{"formula": "(100)-oriented HgZn10Tl surface", "sg": "I41/amd", "xc": "r²SCAN", "γ_surf [J/m2]": 0.6}
{"formula": "(103)-oriented AgCdAuGeTe4 surface", "sg": "I-4", "xc": "r²SCAN", "γ_surf [J/m2]": 0.3}
{"formula": "(012)-oriented Cs2CdGeTe4 surface", "sg": "Fddd", "xc": "r2SCAN+rVV10", "γ_surf [J/m2]": 0.2}
{"formula": "(201)-oriented KBa2V4Si2N11 surface", "sg": "P4bm", "xc": "r²SCAN", "remark": "may be polar", "γ_surf [J/m2]": 1.4}
{"formula": "(100)-oriented Ti3Ru3AsP2 surface", "sg": "Pnma", "xc": "r2SCAN+rVV10", "γ_surf [J/m2]": 2.3}
{"formula": "(101)-oriented Nb2VO4 surface", "sg": "Pnnm", "xc": "r2SCAN+U", "γ_surf [J/m2]": 1.8}
{"formula": "FeCoPt2", "sg": "P4/mmm", "case": "(212) surface", "xc": "r²SCAN", "γ_surf [J/m2]": 2.1}
{"formula": "(11-20)-oriented Cs4Ba3Bi(CO3)4SeF3 surface", "sg": "P-6m2", "xc": "r2SCAN+rVV10", "remark": "perhaps lowered by a distortion", "γ_surf [J/m2]": 0.7}
{"formula": "(10-12)-oriented KGaSnSi4P2 surface", "sg": "P3m1", "xc": "r2SCAN+rVV10", "γ_surf [J/m2]": 0.8}
{"formula": "(001)-oriented C4H11NBr2 surface", "sg": "Pnma", "xc": "r2SCAN+rVV10", "γ_surf [J/m2]": 0.2}
{"formula": "(211)-oriented CaMnB4 surface", "sg": "Pbam", "xc": "r²SCAN", "γ_surf [J/m2]": 2.0}
{"formula": "(20-21)-oriented BaPt3Zn2 surface", "sg": "P6/mmm", "xc": "r²SCAN", "γ_surf [J/m2]": 1.2}
{"formula": "(001)-oriented α-germanium selenide surface", "sg": "Pnma", "xc": "r2SCAN+rVV10", "γ_surf [J/m2]": 0.3}
{"formula": "(213)-oriented chalcopyrite BeGeAs2 surface", "xc": "r2SCAN+rVV10", "remark": "may be polar", "γ_surf [J/m2]": 1.2}
{"formula": "ZrZnAs2", "sg": "P3m1", "case": "(01-11) surface", "xc": "r²SCAN", "γ_surf [J/m2]": 0.6}
{"formula": "(011)-oriented Fe3Pt surface", "sg": "Immm", "xc": "r²SCAN", "γ_surf [J/m2]": 2.2}